Q: What does r2SCAN give for the 12 non-hydroxyl O atoms (those within 4 Å of the defect) at interstitial H (charge +1; as a hydroxyl; nearest metals Zn at 2.5 Å, Zn at 2.5 Å, In at 2.6 Å, In at 2.8 Å and In at 3.1 Å) in InGaZnO4 in the amorphous state (remark: not checked against measurements; a learned potential made the glass; includes a lasting rearrangement of the glass; without the cell's charged background, about 0.2 eV higher per unit of positive charge)?
A: The mean initial-state chemical shift in O 1s binding energy with respect to the same sites in the defect-free host is 0.16 eV.